Simulation summary

With r²SCAN on HSE06 geometries, we obtain for a B–Si defect pair (B_Al–Si_Al) in wurtzite aluminum nitride (charge 0, spin 1/2, about C1 symmetry, nucleus: N with 1 B at 1.59 Å and 3 Al at 1.90 to 1.92 Å, 1.59 Å from the atom with the most spin) a ¹⁴N nuclear quadrupole coupling constant of 1.43 MHz and a spin-up minus spin-down electron count in the atom's Voronoi cell of 0.045 electrons.